[r²SCAN] glassy InGaZnO4, O atom (bonded to 2 In and 2 Zn; 3.26 Å from the defect) at interstitial H (charge +1; as a hydroxyl; nearest metals Ga at 2.3 Å, Zn at 2.5 Å, Zn at 2.5 Å, In at 2.6 Å and Zn at 2.7 Å) (remark: such values missed their lab check; a learned potential made the glass): ¹⁷O quadrupolar coupling constant C_Q = 3.32 MHz, asymmetry η_Q of the quadrupole coupling tensor = 0.19